Calculated properties

Formula, Space group, Case, Method, Electric quadrupole splitting at the gold nucleus [mm/s], V_zz(Au) [×10²¹ V/m²], η_Q(Au)
CoPdAu, #129, 197Au Mössbauer spectrum, r²SCAN, 0.09, 0.82, 0.00